Simulation summary

| compound | symmetry | functional | small-sphere absorption in water over the 400–700 nm range [μm²/μm³] | small-sphere absorption in water over the 700–1350 nm range [μm²/μm³] |
|---|---|---|---|---|
| Mg3Ga4Ge2 | P-62m | r²SCAN | 7.0 | 3.9 |
| HfPdZn4 | P6/mmm | r²SCAN | 18 | 6.1 |
| Fe2CoSn3 | Cmmm, orthorhombic | r²SCAN | 20 | 5.2 |
| Ca3Ga11 | Immm, orthorhombic | r²SCAN | 10 | 4.2 |
| Sc2PtAu | Pmc21 | r²SCAN | 18 | 7.5 |
| HfTiMoPt | F-43m, cubic | r²SCAN | 9.1 | 3.3 |
| PtZnBi | F-43m, cubic | r²SCAN | 13 | 7.7 |
| ordered Y3PTe1.5S0.5 | C2/m, monoclinic | r²SCAN+rVV10 | 16 | 14 |
| BaCaGa3 | Cmcm, orthorhombic | r²SCAN | 18 | 6.2 |
| Ca2NiRuGe2 | P-4m2 | r²SCAN | 20 | 6.1 |
| Y6CO2N2 | C2/m, monoclinic | r²SCAN | 25 | 15 |
| Sr2AgAu3Ge4 | P-4m2 | r²SCAN | 25 | 5.7 |
| SmAg2Si2 | I4/mmm, tetragonal | r²SCAN | 16 | 6.6 |
| V12Rh3Si | Pmmm, orthorhombic | r²SCAN | 10 | 2.7 |
| La2Ag2Si3 | Cmcm | r²SCAN | 13 | 4.9 |
| ZrTiRh | Imma, orthorhombic | r²SCAN | 12 | 3.7 |